cubic scandium trialuminide (Al3Sc) (Pm-3m, No. 221), I interstitial migration, stable configuration: substitutional I plus the Al it ejects, evaluated at the highest-energy saddle for three-dimensional diffusion, 6 Al and 2 Sc around I, host Al shifted out of lattice positions; r2SCAN; Bader charge on I: -1.57 e; iodine atomic volume V from Bader partitioning: 29.4 Å³
N adatom on Al-terminated Al3Ti(110); rev-vdW-DF2; minimum adsorbate–surface N–Al distance: 1.84 Å; minimum adsorbate–surface N–Ti distance: 1.89 Å